First-principles data

According to SevenNet-l3i5 (machine-learned potential), a neutral Li interstitial in ZnSb2O4 (P42/mbc) (28-atom cell, from the pure elements) has an E_form of -0.15 eV. At the PBE+D3(BJ) level, a neutral vacant tungsten site in TaWS2Se2 (P3m1) (24-atom supercell, referenced to the pure elements) shows an E_form of 5.23 eV.